First-principles data

According to HSE06, ordered MgSiAs1.5P0.5 (C2, monoclinic) (element: H) has a mean hydrogen binding energy at interstitial sites of -0.40 eV, a volume expansion upon H insertion of 2.9 % and a calculated electronic band gap with the voids filled by H atoms of 2.40 eV.